When the (010) facet of AlGaN₂ (Pmc2₁) (t_film = 5.4 Å) is calculated with PBE+D3(BJ) (remark: doubtful: it includes the strain energy of another functional's geometry), the γ_surf is 1.95 J/m2. We ran RPBE on the (010) facet of AlSc₂N₃ (C2/c) (t_film = 4.6 Å) and found that its work function Φ is 3.13 eV. We ran DFT-PBEsol on Zn₃SSeTe (P3m1) and found that its calculated widest gap in the density of states around E_F is 0.346 eV and its calculated energy of the lowest unoccupied state relative to the highest occupied state is 0.346 eV. When the (110) facet of δ-H₄NBr (t_film = 8.4 Å) is calculated with PBE0@PBE, the calculated energy gap is 5.60 eV.